Calculated properties

- CsBiMn2Br8 in R32: r2SCAN+U+rVV10 shifted to the HSE06 gap refractive index n (λ → ∞) 1.99, high-frequency dielectric constant ε∞ 3.96, n(589 nm) 2.08, Δn(λ → ∞) 0.091, optical birefringence at 589 nm 0.116, Abbe number Vd 13
- CSc6Sn2 in #225: r2SCAN magnetization M 0.31 μ_B/atom
- Ni5ScZn7 in #44: r2SCAN calculated VBM–CBM gap 0.00 eV
- AgAl2Pd in #123: r2SCAN absorption cross section per unit volume of a small sphere in water from 400 to 700 nm 16 μm²/μm³, absorption cross section per unit volume of a small sphere in water from 700 to 1350 nm 6.9 μm²/μm³